Simulation summary

When Ba2SrRuSe6 [R-3] is calculated with MACE-MPA-0 (machine-learned potential) (remark: without LO-TO splitting), the top zone-centre optical mode is 208 cm⁻¹.